DFT results

| Compound | System | Functional | Remark | Result |
|---|---|---|---|---|
| α-In2Se3-type monolayer Ga2SSe2 (S-Ga-Se-Ga-Se, bottom to top) | coherent reversal at constant lattice from tetrahedral-bottom, octahedral-top, s = all-atom path length, polar form with tetrahedral site at bottom | r2SCAN+rVV10 | not checked against measurements | ΔE at s = 0.34 Å 7.1 meV per 5-atom cell; ΔE at s = 0.67 Å 23.0 meV per 5-atom cell; ΔE at s = 1 Å 42.4 meV per 5-atom cell; ΔE at s = 1.33 Å 57.0 meV per 5-atom cell; ΔE at s = 1.65 Å 64.8 meV per 5-atom cell; ΔE at s = 1.97 Å 66.2 meV per 5-atom cell |
| an α-In2Se3-type monolayer of AlInS3 (S-Al-S-In-S from the bottom) | the polar form is the one with its fourfold metal below, uniform polarization reversal at fixed lattice, starting with the fourfold metal below and sixfold above, s is the path length over all atoms | r2SCAN+rVV10 | not checked against measurements | ΔE at s = 0.34 Å 12.4 meV per 5-atom cell; ΔE at s = 0.68 Å 43.6 meV per 5-atom cell; ΔE at s = 1.13 Å 98.4 meV per 5-atom cell; ΔE at s = 1.48 Å 144.8 meV per 5-atom cell; ΔE at s = 1.85 Å 190.7 meV per 5-atom cell; ΔE at s = 2.25 Å 250.1 meV per 5-atom cell |